Hf₂Ti₂MoIr₃ (I4̄m2, No. 119), +1% isotropic strain within the (001) plane by r2SCAN (remark: doubtful: the average over energy may be far from the value at the Fermi level itself, and can even change the other way) -> near-Fermi-level density of states (DOS, window half-width ≈ 0.2 eV) 0.428 states/eV per atom
Hf₄AuGeC₂ (P6̄m2, No. 187), -3% isotropic strain within the (0001) plane by r2SCAN -> near-Fermi-level density of states (DOS, window half-width ≈ 0.2 eV) 0.460 states/eV per atom, energy relative to the unstrained structure 30.67 meV/atom, average in-plane stress (σxx + σyy)/2 (tensile > 0) -10.23 GPa
Au₂CuIn₄ (C2/m, No. 12), 1 GPa by mBEEF -> near-Fermi-level density of states (DOS, window half-width ≈ 0.2 eV) 0.341 states/eV per atom
FeCoPdNi (P2/m, No. 10), +0.5% isotropic strain within the (001) plane by AM05 -> near-Fermi-level density of states (DOS, window half-width ≈ 0.2 eV) 0.962 states/eV per atom, average vF 3.098 10⁵ m/s, spin polarization ratio near the Fermi energy -69.18 %, maximum site-projected spin moment 2.821 μ_B